{"compound": "CdPbSSe", "space_group": "I-4m2, no. 119", "method": "r2SCAN+rVV10", "remark": "doubtful: it includes the strain energy of another functional's geometry", "formation energy referenced to the P4/mmm phases of Pb2SSe and Cd2SSe [meV/atom]": 29.73}